Calculated properties

r²SCAN+U+rVV10 run on CrF₃·9H₂O (space group R3) finished: C11 = 39.4 GPa, C12 = 27.0 GPa, C13 = 34.6 GPa, C33 = 53.7 GPa, C44 = 6.5 GPa, C14 = -1.6 GPa
r2SCAN run on YRhZn₁₁ (space group C2/m) finished: C46 = 0.3 GPa
r2SCAN run on CaPd₄AlSn₂ (space group R3̄m) finished: C11 = 175 GPa, C12 = 102 GPa, C13 = 57.6 GPa, C33 = 58.3 GPa, C44 = 27.7 GPa, C14 = -3.6 GPa
r2SCAN run on HfZr₂IrCu₂Al₃ (space group Amm2) finished: C11 = 201 GPa, C12 = 124 GPa, C13 = 115 GPa, C22 = 227 GPa, C23 = 91.6 GPa, C33 = 227 GPa
r²SCAN+rVV10 run on Al₄(P₂S₆)₃ (space group C2) finished: C11 = 125 GPa, C12 = 30.3 GPa, C13 = 3.7 GPa, C22 = 126 GPa, C23 = 4.0 GPa, C33 = 35.6 GPa
r2SCAN run on Ti5Al2 (space group C2/m) finished: C44 = 103 GPa, C55 = 58.4 GPa, C66 = 102 GPa, C15 = -17.0 GPa, C25 = -2.2 GPa, C35 = 22.5 GPa
r2SCAN run on AgAl₅Se₈ (space group C2) finished: C44 = 30.9 GPa, C55 = 15.0 GPa, C66 = 32.9 GPa, C15 = 0.7 GPa, C25 = 0.3 GPa, C35 = 0.2 GPa
r2SCAN run on Ti₂Pd₃ (space group C2/m) finished: C11 = 224 GPa, C12 = 141 GPa, C13 = 124 GPa, C22 = 194 GPa, C23 = 165 GPa, C33 = 241 GPa
r2SCAN run on Au₆GaBi (space group P4/mmm) (remark: elastically unstable) finished: C11 = 122 GPa, C12 = 128 GPa, C13 = 97.4 GPa, C33 = 141 GPa, C44 = 26.2 GPa, C66 = 36.2 GPa
r2SCAN run on YNi6Ga4 (space group P-6m2) finished: C11 = 204 GPa, C12 = 133 GPa, C13 = 120 GPa, C33 = 213 GPa, C44 = 59.5 GPa
r2SCAN run on PdSn₄ (space group Ccce) finished: C44 = 19.7 GPa, C55 = 33.1 GPa, C66 = 24.8 GPa
r2SCAN run on ZrMnB₄ (space group Pbam) finished: C11 = 538 GPa, C12 = 79.3 GPa, C13 = 104 GPa, C22 = 529 GPa, C23 = 105 GPa, C33 = 416 GPa
r2SCAN run on La₅AuAl₁₉ (space group I4mm) finished: C11 = 112 GPa, C12 = 50.3 GPa, C13 = 62.1 GPa, C33 = 120 GPa, C44 = 35.0 GPa, C66 = 46.9 GPa
r²SCAN+U run on YBiCr₂O₆ (space group R3) finished: C15 = 1.5 GPa
r2SCAN run on La₆Zn₅Si (space group Cmmm) finished: C11 = 91.3 GPa, C12 = 25.6 GPa, C13 = 40.8 GPa, C22 = 88.4 GPa, C23 = 38.3 GPa, C33 = 76.8 GPa
r²SCAN+rVV10 run on C₁₃H₁₅O₄P (space group P2₁) finished: C46 = 1.7 GPa
r2SCAN run on Sr₃In₂Ga₄ (space group C2/m) finished: C44 = 33.9 GPa, C55 = 32.6 GPa, C66 = 30.3 GPa, C15 = -8.6 GPa, C25 = -5.1 GPa, C35 = -12.8 GPa
r2SCAN run on Mg5Ga4Al (space group P4/mmm) finished: C11 = 97.7 GPa, C12 = 31.4 GPa, C13 = 35.6 GPa, C33 = 109 GPa, C44 = 25.8 GPa, C66 = 35.2 GPa
r2SCAN run on Ba₇Al(BO₃)₆ (space group R3̄) finished: C15 = -0.5 GPa
r²SCAN+rVV10 run on CsPbPSe₄ (space group Pnma) (remark: elastically unstable) finished: C44 = -2.3 GPa, C55 = 4.5 GPa, C66 = 9.2 GPa
r2SCAN run on Sc₅CN₄ (space group I4/m) finished: C11 = 377 GPa, C12 = 107 GPa, C13 = 114 GPa, C33 = 381 GPa, C44 = 144 GPa, C66 = 141 GPa
r2SCAN run on Sr₂Zn₅Al₃ (space group P4̄m2) finished: C11 = 105 GPa, C12 = 18.3 GPa, C13 = 45.4 GPa, C33 = 83.2 GPa, C44 = 33.0 GPa, C66 = 25.2 GPa
r2SCAN run on YBiIrO₆ (space group P3̄1c) finished: C11 = 231 GPa, C12 = 113 GPa, C13 = 88.4 GPa, C33 = 114 GPa, C44 = 70.6 GPa, C15 = 8.4 GPa
r2SCAN run on Y₃Sc₂Cu₃ (space group Immm) finished: C44 = 35.7 GPa, C55 = 34.8 GPa, C66 = 38.9 GPa